At the rev-vdW-DF2 level, ring fragment cyclo[C(CH₂CH₃)CH₂CH₂CH₂CH] adsorbed on the Si-terminated CoSi₂(111) facet (remark: this method missed its lab check) shows a surface binding energy of the adsorbate, Eb (negative if bound) of -0.72 eV and a formation energy with CH₄(g) and H₂(g) as reference states of 5.16 eV.

At the rev-vdW-DF2 level, the reaction H2* + Cl* → HCl* + H* on Si-terminated ZrSi2(021) (axes c < a < b) shows a H···H distance in the TS, breaking bond of 0.87 angstrom, a length of the forming H-Cl bond in the transition state of 1.77 angstrom, a transition-state imaginary-mode wavenumber with immobile slab atoms, sign dropped of 231 cm^-1, a Q_ads^TS (Bader, net) of -0.69 e and a ΔZPE‡ (forward) of -0.07 eV.

According to transition-state theory on optB88-vdW//r²SCAN+rVV10, the reaction O-H* + MoCl5 → O-MoCl4* + HCl at a full inhibitor layer of HCOOH (bound by HCOOH + OH* → CHO2* + H2O; 4.5 per nm²) on OH-terminated amorphous Al₂O₃ (7.2 OH nm⁻²) (1.11 nm² cell, gas at 10 Pa) (remark: not checked against measurements; an unconfirmed saddle; one patch of a glass that a learned potential made; other bonds change too; the slab has a lower form; with estimated vibrations) has a log10 of the net rate per site in s⁻¹ at 250 °C, ignoring competing reactions of -9.1, a log10 of the net rate per site in s⁻¹ at 400 °C, ignoring competing reactions of -7.3 and a log10 of the net rate per site in s⁻¹ at 550 °C, ignoring competing reactions of -6.2.

At the rev-vdW-DF2 level, Ti(N(CH3)2)2Cl adsorbed on Al-terminated Al3Ti(110) (remark: this method missed its lab check) shows a ΔE_form, energy zero set by solid Ti and CH₄, NH₃, HCl and H₂ gases of -0.56 eV.

At the ωB97M-V//ωB97X-D3(BJ) level, gaseous NiH(CH2CHCH2) shows a ΔEST (triplet minus singlet) of 28.4 kJ mol⁻¹.

At the transition-state theory on rev-vdW-DF2//r²SCAN+rVV10 level, the reaction O-H* + MoCp2H2 → O-MoH(C5H5)2* + H2 (MoCp2H2 = bis(cyclopentadienyl)dihydridomolybdenum) on OH-terminated amorphous TiO₂ (4.1 OH nm⁻²) (1.46 nm² cell, gas at 10 Pa) (remark: this method missed its lab check on sticking probabilities; one patch of a glass that a learned potential made) shows an Ea(from adsorbed state, 250 °C) in the Arrhenius rate law of 1.31 eV, a decadic logarithm of the rate coefficient in s⁻¹ for reaction out of the adsorbed state at 250 °C of 1.1, a log10 of the rate constant of the reverse reaction in s⁻¹ at 250 °C of 5.7 and a log10 of the fraction of impinging molecules that react at 250 °C of -5.7.

At the r²SCAN on r²SCAN+rVV10 geometries level, a C atom (in C2H7HfO3; bonded to 3 H and O; one of 2 alike) of the adsorbed product of the step O-Hf(OMe)3* + H2O → O-Hf(OH)(OMe)2* + MeOH (earlier: Hf(OMe)4 monomer binds at O-H and loses OMe as MeOH) on hydroxylated monoclinic HfO2(-111), with 2.3 terminal OH and 2.3 bridging OH per nm² (coverage 0.76 per nm²) (remark: the product may have lower forms) shows a ground-state Bader charge of C of 0.45 e, a Bader charge of C with the core hole (hole charge included) of -0.61 e, a number of electrons gained by the adsorbate on core-hole formation from Bader analysis, which overestimates the charge transfer of 0.17 and an initial-state ΔBE(C 1s) range across like atoms (max − min) of 0.26 eV.

According to RPBE//rev-vdW-DF2, the decomposition of chemisorbed or physisorbed CH₃C(CH₂)CH₂ to surface-bound CH₃C(CH)CH₂ and H on Al/Rh-terminated RhAl(110) (remark: not checked against measurements) has a reaction energy relative to isolated adsorbed species, without coadsorbate interactions of 0.41 eV.

According to DFT-HSE06, the point defect Taᵢ in beta-Si₃N₄ (P6₃/m) (charge +2, spin 3/2, about S6 symmetry, nucleus: Ta with 6 N at 2.37 Å, part of the defect and with the most spin) (remark: transition-metal guests' couplings missed their lab check; the orbital term is left out, and may be large; the isotropic part lacks core polarization; in a test radical the isotropic part was over 25% off the all-electron value) has an axial component b of the ¹⁸¹Ta hyperfine tensor (A∥ = A_iso + 2b) of -0.16 MHz.

At the r²SCAN + spin-orbit coupling level, orthorhombic Y₂Ni₃Si₅ (Ibam) (r2SCAN structure, axes c < a < b) shows a ballistic-limit conductance per cross-sectional area, current crossing the (001) plane of 0.353 ×10¹⁵ S/m², a ballistic-limit conductance per cross-sectional area, current crossing the (100) plane of 0.243 ×10¹⁵ S/m², a ballistic-limit conductance per cross-sectional area, current crossing the (010) plane of 0.319 ×10¹⁵ S/m², a ballistic-limit conductance per cross-sectional area, current crossing the (110) plane of 0.280 ×10¹⁵ S/m², a ballistic-limit conductance per cross-sectional area, current crossing the (101) plane of 0.326 ×10¹⁵ S/m² and a ballistic-limit conductance per cross-sectional area, current crossing the (011) plane of 0.353 ×10¹⁵ S/m².

At the RPBE on rescaled r²SCAN geometries level, interstitial oxygen (Oᵢ) diffusion in cubic IrAl (Pm-3m) (remark: not checked against measurements; the real crystal is probably full of vacancies, unlike this ideal one) shows an activation barrier for 3D migration neglecting zero-point vibrational energy of 0.20 eV and an energy barrier to diffusion in 3D with zero-point vibrational energy from r2SCAN of 0.17 eV.

At the rev-vdW-DF2//r²SCAN+rVV10 level, the reaction [C2H5O]* + RuCp2 → C5H5* + [C2H5O]Ru(C5H5) (RuCp2 = bis(cyclopentadienyl)ruthenium) at a full inhibitor layer of ethanol (bound by EtOH → C2H5O* + ½ H2; 4.7 per nm²), less one molecule per cell, on clean Cu(111) surface (1.48 nm² cell) (remark: not checked against measurements) shows a reaction energy including product desorption, relative to the separated reactants of 1.97 eV.